First-principles data

PrZrGe [I4/mmm] | r2SCAN+rVV10 (remark: 4f moments left out) | magnetic moment per atom 0.53 μ_B/atom
Fe3CdAlB3 (iron cadmium aluminum boride) [Pmmn] | DFT-r2SCAN (remark: the magnetic order is undecided) | magnetic moment per atom 0.57 μ_B/atom
Sr2Ir2Al intermetallic [C2/c] | DFT-PBE | magnetic moment per atom 0.00 μ_B/atom
CsTaNbS4 (cesium tantalum niobium sulfide) [Cmm2] | DFT-r2SCAN | magnetic moment per atom 0.00 μ_B/atom
GeTe [R-3m] | r2SCAN+D4 | magnetic moment per atom 0.00 μ_B/atom
ScZrAl6 intermetallic [Fm-3m] | DFT-r2SCAN | magnetic moment per atom 0.00 μ_B/atom
Pt5Ga [P63/mcm] | DFT-r2SCAN | magnetic moment per atom 0.00 μ_B/atom
SrHf2Pd2 intermetallic [I4/mmm] | DFT-r2SCAN | magnetic moment per atom 0.00 μ_B/atom
half-Heusler RhThSb | r2SCAN+D4 | magnetic moment per atom 0.00 μ_B/atom
ReIr2B2 (rhenium iridium boride) [I4/mmm] | DFT (LDA) | magnetic moment per atom 0.00 μ_B/atom
TlTh2C2Te2 [C2/m] | r2SCAN+rVV10 | magnetic moment per atom 0.00 μ_B/atom
TaNa3Cl2F6 [P2_1] | r2SCAN+rVV10 | magnetic moment per atom 0.00 μ_B/atom
Li2CdSiO4 [Pmn21] | DFT (LDA) | magnetic moment per atom 0.00 μ_B/atom
ThRuGe2 (thorium ruthenium germanide) [Pnma] | DFT-PBEsol | magnetic moment per atom 0.00 μ_B/atom
LaRb2BrF4 [P4/mmm] | r2SCAN+D3 | magnetic moment per atom 0.00 μ_B/atom
ScMg3 intermetallic [P-3m1] | DFT-r2SCAN (remark: the magnetic order is undecided) | magnetic moment per atom 0.13 μ_B/atom
ScOBr [Pmmn] | r2SCAN+rVV10 | magnetic moment per atom 0.00 μ_B/atom
NiAs-type nickel monoantimonide | DFT-PBE | magnetic moment per atom 0.00 μ_B/atom
Nb3Si [Pm-3m] | DFT-r2SCAN | magnetic moment per atom 0.00 μ_B/atom
ReOsAl3Si (rhenium osmium aluminum silicide) [Amm2] | DFT-r2SCAN | magnetic moment per atom 0.00 μ_B/atom
NaBaVO4 (sodium barium orthovanadate) [P3m1] | DFT-r2SCAN | magnetic moment per atom 0.00 μ_B/atom
Co2FeGa [Fm-3m] | DFT-r2SCAN | magnetic moment per atom 1.29 μ_B/atom [measured: saturation moment per atom 1.29 μB]
TlMg2H2F7 [Amm2] | r2SCAN+rVV10 | magnetic moment per atom 0.00 μ_B/atom
Hf2WC3 (hafnium tungsten carbide) [C2/m] | DFT-r2SCAN | magnetic moment per atom 0.00 μ_B/atom
Zr11Te8 [C2/m] | r2SCAN+rVV10 | magnetic moment per atom 0.00 μ_B/atom
AgNiF4 (silver nickel fluoride) [Cmmm] | DFT-r2SCAN | magnetic moment per atom 0.17 μ_B/atom
La2LuMg [Fm-3m] | DFT-r2SCAN | magnetic moment per atom 0.00 μ_B/atom
Mg2ScAlO5 (magnesium scandium aluminum oxide) [R3m] | DFT-r2SCAN | magnetic moment per atom 0.00 μ_B/atom
BaCaPd intermetallic [P4/nmm] | DFT-r2SCAN | magnetic moment per atom 0.00 μ_B/atom
BiLuO2Cl2 [P4mm] | DFT-r2SCAN | magnetic moment per atom 0.00 μ_B/atom
Y2Ru intermetallic [I4/mcm] | DFT-PBE | magnetic moment per atom 0.00 μ_B/atom
Ca2SmMg4Ge4 [Immm] | DFT-r2SCAN (remark: 4f moments left out) | magnetic moment per atom 0.00 μ_B/atom